Calculated properties

Calculations on Hf4CN2 [P1, no. 1] with r2SCAN meta-GGA yield a volume per atom of 13.5 Å³ per atom. Calculations on CsZn2I5 [C2, no. 5] with r2SCAN meta-GGA yield a volume per atom of 42.7 Å³ per atom. With WC, we obtain for CuNb2Sb3 [P-4m2, no. 115] a volume per atom of 19.3 Å³ per atom. With DFT (PBEsol), we obtain for Zr2CoGe2 [C2/m, no. 12] (at 10 GPa) a volume per atom of 15.5 Å³ per atom. With OFR2, we obtain for Ga7AlN4P4 [P3m1, no. 156] a volume per atom of 15.5 Å³ per atom. Calculations on Pb3Cd2Te5 [R-3m, no. 166] with DFT (PBEsol) yield a volume per atom of 30.7 Å³ per atom. Calculations on WSSe [Cm] with r2SCAN+D3(BJ) yield a volume per atom of 19.3 Å³ per atom. Calculations on Si2S3Se [P1, no. 1] (Cm atomic arrangement) with rev-vdW-DF2 yield a volume per atom of 25.1 Å³ per atom.